{"formula": "wolframite-type GaTaO4", "sg": "P2/c", "case": "H substituting for O (next to 2 Ga and 1 Ta), 1 in 16", "xc": "r²SCAN+D3(BJ)-ATM", "substitution energy E_sub [eV]": 5.70}